When interstitial C at the asymmetric 52.2° grain boundary (3 -4 0)/(2 -11 10) (Σ75) in fcc Ir (site ranked 2 of 160 from the most stable by a learned potential, 0.9 solute atoms per nm²) is calculated with r2SCAN, the shortest C-Ir distance is 1.93 Å, the Bader charge of the C solute is -0.48 e and the Voronoi volume of the C solute is 11.2 Å³.